First-principles data

DFT (PBEsol) gives MoCrNi in Imma a D(E) averaged from about 0.4 eV below to about 0.4 eV above EF of 1.157 states/eV per atom.